DFT results

Task: estimate the DFT-r2SCAN result for tetragonal Mn4RuIr2Ga [I-4m2].
Answer: atomic volume 13.8 Å3/atom